At the r²SCAN+rVV10 level, As$_2$In$_2$ORb$_2$ in C2/m, no. 12 shows a magnetic moment of 0.00 μ_B/atom. According to r²SCAN, P$_{10}$Si$_7$Sr in P1, no. 1 has a magnetic moment of 0.00 μ_B/atom. At the r²SCAN level, BaO$_9$SeW$_2$ in P2$_1$, no. 4 shows a magnetic moment of 0.00 μ_B/atom. At the HSE06 level, AgCoF$_5$ in C2/c, no. 15 shows a magnetic moment of 0.00 μ_B/atom. At the r²SCAN level, Ba$_2$CoNi$_4$Si$_4$ in C2/m, no. 12 (remark: the magnetic order is undecided) shows a magnetic moment of 0.05 μ_B/atom. According to HSE06, Cr$_3$In$_2$O$_8$ in C2/m, no. 12 (remark: the magnetic order is undecided) has a magnetic moment of 0.00 μ_B/atom. According to r²SCAN, Ni$_2$Sc$_2$Si$_3$ in Cmcm, no. 63 has a magnetic moment of 0.00 μ_B/atom. At the HSE06 level, CuGaSTe in Cc, no. 9 shows a magnetic moment of 0.00 μ_B/atom. According to r²SCAN+U, F$_5$MnSr in C2/c, no. 15 has a magnetic moment of 0.00 μ_B/atom. At the r²SCAN+rVV10 level, β-SSn shows a magnetic moment of 0.00 μ_B/atom. According to r²SCAN, CrHoO$_3$ in Pnma, no. 62 (remark: 4f moments left out) has a magnetic moment of 0.00 μ_B/atom. According to r²SCAN, Mg2Pt3O8 in P63mc has a magnetic moment of 0.00 μ_B/atom. At the r²SCAN level, Cu$_2$HgNd$_2$ in Cmmm, no. 65 (remark: 4f moments left out) shows a magnetic moment of 0.00 μ_B/atom. At the r²SCAN level, low-temperature monoclinic BaBiO3 in P21/c shows a magnetic moment of 0.00 μ_B/atom. According to HSE06, AsBi$_3$Te$_6$ in R3m, no. 160 has a magnetic moment of 0.00 μ_B/atom. According to r²SCAN, MgCu2-type Al$_2$Sr has a magnetic moment of 0.00 μ_B/atom.